At the DFT (r2SCAN) level, La3GaO6 (Cmc21) shows a mean electron effective mass of 0.72 electron masses.
According to DFT (r2SCAN), Y2IrAuGa4 (#38) has a mean Bader basin volume (Y) of 15.2 Å³, a mean Bader basin volume (Ir) of 25.0 Å³, a mean Bader basin volume (Au) of 24.6 Å³ and a mean Bader basin volume (Ga) of 17.1 Å³.
At the DFT (r2SCAN) level, Ca2Rh3Ga5 (#72) shows an interband ε2 (3 eV) of 10 and an interband ε2 (5 eV) of 6.7.
At the r²SCAN+rVV10 level, Na2LiY3Se6 (#12) shows a formation energy of -1.98 eV per atom.
According to DFT (r2SCAN), CsGaGeO4 (P63) has a formation energy of -2.00 eV per atom.
According to DFT (r2SCAN), Zr2Ni3AuAl2 (P3m1) has an absorption of a small sphere in water (400 to 700 nm) of 11 μm²/μm³ and an absorption of a small sphere in water (700 to 1350 nm) of 7.1 μm²/μm³.
According to DFT (r2SCAN), AcZnSbO5 (#15) has a distance to the next valence band of 0.03 eV.
At the r²SCAN+rVV10 level, KYMgBr6 (P-31c) shows a mean electron effective mass of 2.90 electron masses.
At the DFT (r2SCAN) level, Rh5Ir (#12) shows an absorption of a small sphere in water (400 to 700 nm) of 6.3 μm²/μm³ and an absorption of a small sphere in water (700 to 1350 nm) of 1.5 μm²/μm³.
At the r²SCAN with spin–orbit coupling level, Ca2(OH)2IBr (Cm) shows a valence spin splitting of 4 meV, a valence spin splitting coefficient α of 0.10 eV Å and a conduction spin splitting of 0.00 meV.
According to DFT (r2SCAN), Au5Zn4 (P63/mcm) has a formation energy of -0.19 eV per atom.
At the r²SCAN+U level, C-type VP3O9 (Cc) shows an effective density of valence states at 300 K of 3e+20 per cm³, a distance to the next valence band of its spin of 0.00 eV and a distance to the valence top of the other spin of 1.97 eV.